Simulation summary

Q: What does HSE06 give for CdGe2O5 (space group P-1)?
A: The calculated energy band gap is 3.56 eV.

Measurements on Fe2O3 (Ia-3) find a band gap of 1.9 eV (β).
Task: estimate the PBEsol result for bixbyite-type Fe$_{2}$O$_{3}$ (remark: doubtful).
Answer: calculated energy band gap 0.00 eV

Task: estimate the PBEsol0 result for BiN2F5 (space group Immm) (+3% biaxial strain in the (100) plane, other dimensions held).
Answer: calculated energy band gap 5.17 eV

Q: What does HSE06 give for tetragonal Ta$_{4}$CoFe$_{3}$ (space group P4/mmm, No. 123)?
A: The calculated energy band gap is 0.00 eV.

Q: What does HSE06 give for tetragonal Ag$_{3}$TlGa$_{2}$Se$_{6}$ (space group I$\bar{4}$, No. 82)?
A: The calculated energy band gap is 0.86 eV.

In the lab, Nb3Os (A15, Pm-3n) shows a band gap of 0 eV (a metal, no gap).
Q: What does AM05+SOC give for tetragonal Nb$_{3}$Os (space group P4/mmm, No. 123)?
A: The calculated energy band gap is 0.00 eV.

Q: What does r2SCAN give for LaPt2Zn3 (space group P6/mmm)?
A: The calculated energy band gap is 0.00 eV.

As measured, Bi2O3 (phase not stated) has a band gap of 2.8 eV (n-type).
Task: estimate the evGW0@PBEsol result for ε-Bi$_{2}$O$_{3}$.
Answer: calculated energy band gap 3.21 eV